Calculated properties

[DFT-PBE] tetragonal TiTaNbC₃ [I4mm, tetragonal], (1 1 0)-oriented surface, film thickness 4.4 Å: D(E) averaged from about 0.2 eV below to about 0.2 eV above E_F = 0.394 states/eV per atom
[DFT-PBEsol] trigonal HfZr₂N₃ [P3̄m1, trigonal], (101̄0)-oriented surface, film thickness 5.5 Å: D(E) averaged from about 0.2 eV below to about 0.2 eV above E_F = 0.496 states/eV per atom
[DFT-PBEsol] rock-salt ZrN [Fm-3m], (001) surface, 11.5 Å film: D(E) averaged from about 0.2 eV below to about 0.2 eV above E_F = 0.349 states/eV per atom
[DFT (LDA)] Ni3Sn3Bi [Cm], (010) surface, 10.2 Å film: D(E) averaged from about 0.2 eV below to about 0.2 eV above E_F = 0.591 states/eV per atom
[rVV10] rock-salt indium(II) telluride, (0 0 1)-oriented surface, film thickness 9.4 Å: D(E) averaged from about 0.2 eV below to about 0.2 eV above E_F = 0.457 states/eV per atom
[DFT (LDA)] Ru [Fm-3m], (001) surface, 5.6 Å film: D(E) averaged from about 0.2 eV below to about 0.2 eV above E_F = 1.645 states/eV per atom
[DFT-PBEsol] orthorhombic WGeSi [Cmmm, orthorhombic]: D(E) averaged from about 0.2 eV below to about 0.2 eV above E_F = 0.177 states/eV per atom
[optB88-vdW] Ti2CN [P4/mmm]: D(E) averaged from about 0.2 eV below to about 0.2 eV above E_F = 0.326 states/eV per atom, mean magnitude of the group velocity on the Fermi surface = 5.815 10⁵ m/s